DFT (PBEsol) run on ZrSnTe3S, free-standing 2D crystal (remark: doubtful: the cell and its end members may not have kept one structure) finished: enthalpy of mixing from the two-dimensional end members ZrSnTe4 and ZrSnS4 of the same structure type = -37.06 meV/atom